Simulation summary

Compound	Space group	System	Functional	Remark	Result
ZnTe	F-43m	Ta substituting for Zn, 1 in 16	LDA	doubtful: the moment doesn't fit the electron count, so bands are partly filled on this k-mesh	M_tot per cell 1.516 Bohr magnetons; maximum site-projected spin moment 0.826 Bohr magnetons
wolframite-type MgMoO4	P2/c	Ir substituting for Mg, 1 in 4	LDA	doubtful	M_tot per cell 0.302 Bohr magnetons; maximum site-projected spin moment 0.056 Bohr magnetons
UAl3 (uranium trialuminide)	Pm-3m	Sn atom occupying an Al lattice site, substitution level 1/24	PBEsol	not the ground state; doubtful	M_tot per cell 17.84 Bohr magnetons
KTaO3	Cmmm	neutral O vacancy (site 3 of 3), 30-atom cell	BEEF-vdW	doubtful: the moment doesn't fit the electron count, so bands are partly filled on this k-mesh	M_tot per cell 1.045 Bohr magnetons; maximum site-projected spin moment 0.131 Bohr magnetons